crystal  symmetry  method  result
Lu2Pt2Ga  C2/m  r²SCAN+SOC  N(E) within ~0.4 eV of E_F 0.553 states/eV per atom
Ni10CoMn  C2/m, no. 12  r²SCAN  N(E) within ~0.4 eV of E_F 0.902 states/eV per atom; spin polarization around the Fermi energy -68.41 %; largest atomic spin magnetic moment 3.596 Bohr magnetons
Fe2MoSi  I4/mmm, no. 139  r²SCAN  N(E) within ~0.4 eV of E_F 0.728 states/eV per atom; spin polarization around the Fermi energy 39.51 %; highest zone-center phonon frequency of the computed cell 330.1 cm⁻¹; largest atomic spin magnetic moment 1.149 Bohr magnetons
Pt3WS8  P-3m1, no. 164  r²SCAN+rVV10  N(E) within ~0.4 eV of E_F 0.131 states/eV per atom